* pentavanadium octasulfide (space group C2/m), at 600 K: DFT-r2SCAN size of cubic forces relative to harmonic forces in per cent for classical thermal motion 24, 100 × τ_4ph⁻¹/τ_total⁻¹ for heat-carrying modes 15, coherence contribution to lattice thermal conductivity in percent 9
* MgMnF5 (space group P-1): DFT-HSE06 high-frequency dielectric constant ε∞ 2.16, refraction index 1.47, optical birefringence 0.062, sub-gap reflectivity R 0.036, electronic polarizability volume 5.79 Å³ per formula unit